DFT results

## cubic Mn2CoGa (space group F-43m), point defect Bi_Ga, site fraction 1/8
DFT-PBEsol results
remark: doubtful
substitution energy: 2.70 eV

## orthorhombic Sr2Ag3Zn (space group Fmmm), point defect Ga_Zn, site fraction 1/6
DFT-r2SCAN results
substitution energy: -0.23 eV

## cubic HfIr2Zn (space group Fm-3m), point defect Al_Zn, site fraction 1/8
DFT-PBEsol results
remark: doubtful
substitution energy: -0.95 eV

## trigonal NbWSe3Te (space group P3m1), point defect Br_Te (site 2 of 2), site fraction 1/6
DFT-r2SCAN results
remark: doubtful: it includes the strain energy of another functional's geometry
substitution energy: 0.14 eV

## orthorhombic MgHf2In3 (space group Cmmm), point defect Al_Mg, site fraction 1/6
mBEEF results
remark: doubtful: it includes the strain energy of another functional's geometry
substitution energy: 0.18 eV

## rhombohedral Cd7Se3Te4 (space group R3m), point defect As_Te (site 1 of 4), site fraction 1/12
DFT (LDA) results
remark: doubtful: it includes the strain energy of another functional's geometry
substitution energy: 1.11 eV

## tetragonal CaFeNiSi2 (space group I-4m2), point defect Cr_Fe, site fraction 1/5
PET-OMat-S (machine-learned potential) results
substitution energy: 0.70 eV

## Pt2CuAl (space group P4/mmm), Sb substituting for Cu, 1 in 8
r2SCAN+D3(BJ) results
substitution energy: 1.59 eV